Calculated properties

## amorphous InGaZnO4 (cooled at 270 K/ps), O atom (bonded to 1 In and 2 Zn at 1.89 to 2.09 Å), defect-free, quenched sample 2
r²SCAN with semicore states results
remark: such values missed their lab check; a learned potential made the glass
¹⁷O C_Q: 1.73 MHz

## In-Ga-Zn oxide (amorphous, 5:1:3 metal atomic ratio), O atom (bonded to 1 In, 1 Ga and 2 Zn; to 1 In, 1 Ga and 1 Zn without the defect; 2.48 Å from the defect) at interstitial H (charge -1; as H on metal; nearest metals Zn at 1.7 Å, Ga at 1.7 Å, Zn at 2.8 Å, Zn at 2.9 Å and Ga at 3.1 Å)
HSE06 on r²SCAN geometries results
remark: such values missed their lab check; a learned potential made the glass; usually not the lowest form at this charge; includes a lasting rearrangement of the glass
¹⁷O C_Q: -4.25 MHz

## partially Cl-substituted Si(100)-(2×1):H (one H per dimer atom, 3.4 H nm⁻² exchanged for Cl), 1.18 nm² cell
r²SCAN+rVV10 results
remark: this method missed its lab check on level shifts
change in the vacuum level from the unmodified surface, with potentials aligned deep in the slab: 0.69 eV

## one Mo ad-atom on Mo(110) covered by 1.0 ML of pseudomorphic Ru
transition-state theory on r²SCAN+rVV10 results
remark: not checked against measurements; the added element's arrangement is assumed; the prefactor is assumed, and may be tenfold off
jump rate per path along the easiest diffusion direction at 25 °C: 64 s⁻¹
jump rate per path along the easiest diffusion direction at 100 °C: 13000 s⁻¹
jump rate per path along the easiest diffusion direction at 250 °C: 6e+06 s⁻¹
jump rate per path along the easiest diffusion direction at 400 °C: 1.9e+08 s⁻¹

## Al1 As1 (F-43m), Ge substituting for Al at an intrinsic stacking fault (ISF) on (111), charge +1
DFT (r2SCAN) results
net atomic charge of Ge from Bader analysis, site nearest the fault plane: 0.56 e
nearest-neighbour distance of Ge at the site closest to the fault plane: 2.46 angstrom
net atomic charge of Ge from Bader analysis, far from the fault: 0.55 e
shortest bond length of Ge in the bulk-like region away from the fault: 2.461 angstrom

## pristine m-HfO<sub>2</sub>(-111), ordered monolayer of the alcohol C12H26O (R-OH → RO* + H*, R = dodecyl, H* on a surface anion)
optB88-vdW on rev-vdW-DF2 geometries results
remark: not checked against measurements; a small difference, which magnifies errors; at one density or more, protons moved, so the layer isn't quite the equation's product
grafting energy per additional molecule between grafting densities of 2.29 and 4.58 nm⁻² (negative = favourable): -2.6 eV

## AlH<sub>2</sub>(N(CH<sub>3</sub>)<sub>3</sub>)* → AlH<sub>2</sub>* + N(CH<sub>3</sub>)<sub>3</sub>* on the Al-terminated RuAl(100) surface
rev-vdW-DF2 results
remark: this method missed its lab check; the barrier may be too low, as DFT didn't follow the whole path
activation energy (E<sub>a</sub>) relative to the adsorbed reactant state: 0.72 eV

## MoO(OH) adsorbed on Si-terminated hexagonal MoSi2(10-11)
rev-vdW-DF2 results
q<sub>Bader</sub>(ads): -1.46 e
ΔΦ upon adsorption (1 adsorbate per 1.07 nm²): -0.42 eV
harmonic ν<sub>max</sub> of the adsorbate: 3478 cm⁻¹

## methylated silica glass (SiCOH) with equal numbers of methyl groups and Si atoms (simulation cell Si<sub>22</sub>C<sub>22</sub>O<sub>33</sub>H<sub>66</sub>), reaction Si-O + HCl → Si-Cl + H-O of one molecule with one Si-O bond, at one 1.64 Å bond picked for a low transition state, with the attacked Si bonded to O at 1.62, O at 1.64, O at 1.65 and C at 1.84 Å, and the leaving O to 2 Si at an angle of 127° to the bond, at the transition state
r²SCAN+rVV10 results
remark: the glass is a bond-switching model
Bader atomic charge Q of the attacked silicon centre: 3.04 e
q<sub>Bader</sub>(leaving O): -1.51 e
Bader charge of the chlorine from the molecule: -0.76 e
Bader charge q(H) of the transferred atom: 0.66 e

## amorphous In-Ga oxide (In:Ga = 3:1), O atom (bonded to 3 In and 1 Ga; 3.40 Å from the defect) at an O vacancy (charge +2; the missing O was bonded to 1 In and 2 Ga; nearest metals Ga at 2.1 Å, In at 2.3 Å, Ga at 2.8 Å, In at 3.4 Å and Ga at 3.4 Å)
DFT (r2SCAN) results
remark: not checked against measurements; a learned potential made the glass; includes a lasting rearrangement of the glass; without the cell's charged background, about 0.2 eV higher per unit of positive charge; with the core hole its sign may differ
O 1s binding energy shift in the initial-state approximation, relative to the O mean in the pristine film: 0.39 eV
change in the atom's initial-state O 1s binding energy on introducing the defect: 0.15 eV

## amorphous Si<sub>3</sub>N<sub>4</sub> surface with 4.3 NH<sub>2</sub> nm⁻² and 4.3 NH nm⁻², (cyclopentadienyl)tris(dimethylamido)hafnium adsorbed on a full inhibitor layer of trichloro(propyl)silane (bound by Si(nPr)Cl3 + H* → SiC3H7Cl2* + HCl; 2.6 per nm²), 1.16 nm² cell
optB88-vdW//r²SCAN+rVV10 results
remark: not checked against measurements; one patch of a glass that a learned potential made; the slab has a lower form
adsorption energy for molecular (undissociated) adsorption, negative if favorable: -1.08 eV

## Al substituting for Te in free-standing monolayer 2H-MoTe<sub>2</sub>
hybrid DFT (HSE06) results
remark: such sites, shapes and spins missed their lab check
nearest-neighbor Al–Mo distance in charge state -1: 2.54 angstrom
Bader partial charge on the Al atom, cell charge -1: 1.43 e

## gaseous V(NMe2)3⁻, quartet, anion of: tris(dimethylamido)vanadium
ωB97X-D3(BJ) results
Hirshfeld charge on V: 0.24 e
net Hirshfeld charge of each dimethylamido group: -0.41 e
unpaired spin population on vanadium from Hirshfeld analysis: 2.74
Hirshfeld spin population on each NMe2 ligand: 0.09

## process H<sub>2</sub>O + Si(OH)<sub>3</sub>(OS(O)<sub>2</sub>(OH)) → H<sub>2</sub>SO<sub>4</sub> + Si(OH)<sub>4</sub> in the aqueous phase, undissociated molecules at 1 mol/L in pure water, no explicit solvent
ωB97M-V/SMD//B3LYP-D4 results
remark: checked against only a few measurements
reaction Gibbs energy Δ<sub>r</sub>G at 25 °C: -14.4 kJ/mol
electronic energy of reaction: 3.3 kJ/mol

## reaction HCOOH* → HCO* + OH* on Ru(0001) precovered with 1.3 (EtCp) per nm², 1.59 nm² cell
r²SCAN+rVV10//rev-vdW-DF2 results
remark: not checked against measurements; an adsorbed state may be short-lived
reaction energy for separately adsorbed reactants and products: -0.80 eV

## added Cu atom in a-Ta<sub>2</sub>O<sub>5</sub>, charge +2, Fermi level at mid-gap, mean over cells' lowest sites
r²SCAN+rVV10 on r²SCAN geometries results
remark: not checked against measurements; a learned potential made the glass
solution energy relative to bulk Cu: -0.01 eV
solution energy relative to a free Cu atom: -4.15 eV

## a shorted capacitor of polar (Pca21) Hf0.5Zr0.5O2 (001) between W(110) electrodes, 8 cation planes thick, ordered alloy, bcc W strained to fit the film, abrupt single-domain model, polarization counted from cubic fluorite, with Al in place of all the outermost cations and 1/2 O removed for each outermost cation at its top interface
RPBE on r²SCAN+rVV10 geometries results
remark: not checked against measurements
polarisation-induced change in mean electron barrier Δφ<sub>n</sub> (both interfaces, up state minus down state): -0.61 eV
energy asymmetry between the polar states, E(P<sub>up</sub>) − E(P<sub>down</sub>): -0.24 J m⁻²

## gas-phase dissociative electron attachment e⁻ + InCl3(NMe3) → InCl2(NMe3)⁻ + Cl
ωB97M-V//ωB97X-D3(BJ) results
remark: not checked against measurements
0 K thermochemical threshold energy: 1.50 eV

## wurtzite GaN with B on 25% of the cation sites, stress-free, one quasi-random Ga36B12N48 cell
r²SCAN+rVV10 results
remark: not checked against measurements
piezoelectric coupling coefficient k<sub>t</sub>^2: 0.0 %

## amorphous In-Ga-Zn oxide (In:Ga:Zn = 2:3:1), In atom (neighbours O at 2.06, 2.10, 2.20, 2.20, 2.45 and 2.48 Å; nearest metal Ga at 3.01 Å; 5.13 Å from the defect) at an O vacancy (charge +1; the missing O was bonded to 1 In and 2 Ga; nearest metals Ga at 1.8 Å, In at 2.3 Å, Ga at 2.6 Å, Ga at 3.4 Å and Ga at 3.8 Å)
LAK on r²SCAN geometries results
remark: not checked against measurements; a learned potential made the glass; the isotropic part lacks core polarization; this form is never the stable one in HSE06
Fermi contact term for ¹¹⁵In: 59.0 MHz
smallest-magnitude principal value of the ¹¹⁵In hyperfine tensor: 56.8 MHz
principal value of A(¹¹⁵In) with the second-largest magnitude: 57.1 MHz
A<sub>max</sub>(¹¹⁵In) (hyperfine principal value of largest magnitude): 63.1 MHz

## gaseous CoH(CH3O)Cp(CO)
ωB97X-D3(BJ) results
dipole moment: 3.32 D

## tetragonal (P42/nmc) phase of ZrO<sub>2</sub> doped with Ba on 6.25% of cation sites, with 3.12% of the O sites vacant for charge compensation, clamped to the polar phase's (111) plane at +2% biaxial strain, in its own lowest orientation, one quasi-random Zr30Ba2O62 cell
r²SCAN+rVV10 results
remark: the tetragonal cell is distorted, and is tetragonal only on average
Q<sub>Bader</sub>(Ba), mean: 1.55 e
Q<sub>Bader</sub>(Zr), mean: 2.69 e
Q<sub>Bader</sub>(O), mean: -1.35 e

## Hf2Ge (I4/mcm), r2SCAN structure
HSE06 + Boltzmann transport with a constant mean free path results
remark: not checked against measurements
orbital magnetoresistance with the field perpendicular to the current (three-axis average, field × mean free path = 100 T nm): 3.0 %
orbital magnetoresistance with the field perpendicular to the current (three-axis average, field × mean free path = 1000 T nm): 66 %
three-axis-averaged longitudinal orbital magnetoresistance at Bλ = 100 T·nm: 1.3 %
three-axis-averaged longitudinal orbital magnetoresistance at Bλ = 1000 T·nm: 18 %

## gaseous GaBr3(C2H4)⁺, doublet, cation of: tribromo(ethylene)gallium
ωB97X-D3(BJ) results
zero-point vibrational energy: 1.541 eV

## sublimation Ga2(NMe2)4(Me)2(s) → Ga2(NMe2)4(Me)2(g), molecular crystal, space group P21/c, 4 formula units per primitive cell, an ordered model of a disordered crystal
r²SCAN+rVV10//rev-vdW-DF2 results
remark: the same calculation in rev-vdW-DF2 missed its lab check on differences between like compounds
static-lattice sublimation energy: 113.6 kJ/mol
sublimation enthalpy ΔH<sub>sub</sub> at 298 K: 110.1 kJ/mol

## Al3Sc (Pm-3m), interstitial S, most stable site, S next to 5 Al, host Al displaced off the lattice sites
DFT (r2SCAN) results
ħω_min of the three S normal modes (frozen host): 16 meV
ħω_2 of S in the frozen host (ω<sub>1</sub> ≤ ω<sub>2</sub> ≤ ω<sub>3</sub>): 16 meV
energy of the highest of the three local vibrational modes of S in a frozen host lattice: 45 meV

## CH<sub>2</sub>CH(ads) → CH<sub>2</sub>(ads) + CH(ads) on Co(0001)
optB88-vdW//rev-vdW-DF2 results
remark: the same calculation in rev-vdW-DF2 missed its lab check
activation energy (E<sub>a</sub>) relative to the adsorbed reactant state: 0.85 eV

## amorphous oxide of Ga and Zn in the atomic ratio 5:1, O atom (bonded to 2 Ga and 1 Zn; 3.76 Å from the defect) at an O vacancy (charge +2; the missing O was bonded to 2 Ga and 2 Zn; nearest metals Ga at 2.2 Å, Ga at 2.4 Å, Zn at 2.5 Å, Zn at 2.7 Å and Ga at 3.0 Å)
HSE06 on r²SCAN geometries results
remark: such values missed their lab check; a learned potential made the glass; includes a lasting rearrangement of the glass
¹⁷O C_Q: 5.47 MHz

## bare W(110), reaction [C5H13O2Si]* + Ru(tmm)(CO)3 → [C5H13O2Si]Ru(tmm)(CO)2* + CO (Ru(tmm)(CO)3 = tricarbonyl(trimethylenemethane)ruthenium) at a full inhibitor layer of trimethoxy(propyl)silane (bound by Si(nPr)(OMe)3 → SiC5H13O2* + CH2O* + ½ H2; 2.0 per nm²), 1.48 nm² cell
rev-vdW-DF2//r²SCAN+rVV10 results
remark: not checked against measurements; an unconfirmed saddle
transition-state energy relative to the separated reactants: 1.38 eV
E<sub>TS</sub> − E<sub>IS</sub>, with the adsorbed state as initial state (IS): 1.96 eV

## V_O near the a-SiO<sub>2</sub>/a-InGaZnO<sub>4</sub> interface, 4.1 Å into the amorphous SiO2 from interface 1, at a site bonded to 2 Si, Fermi level at the VBM of amorphous InGaZnO4, against O2 molecules
DFT (r2SCAN) results
remark: one site in one model; not converged with the cell's size; not checked against measurements
ΔE<sub>f</sub>, charge state +2: 1.52 eV
ΔE<sub>f</sub>, charge state +1: 3.83 eV

## intermediate of the gas-phase ligand exchange TiCl4 + Al(N(CH3)2)3 → Ti(N(CH3)2)Cl3 + Al(N(CH3)2)2Cl, singlet, with both the old and the new bonds
PW6B95-D3(BJ)//ωB97X-D3(BJ) results
remark: not checked against measurements
enthalpy relative to the separated reactants at 298 K: -128.7 kJ/mol

## monoclinic (P21/c) ZrO2 with La on 3.12% of the cation sites, Gd on 3.12% of the cation sites and compensating vacancies on 1.56% of the O sites, stress-free, one quasi-random Zr30LaGdO63 cell
DFT (LDA) results
remark: not checked against measurements; 4f levels left out
calculated E<sub>gap</sub> (counting any defect levels): 3.39 eV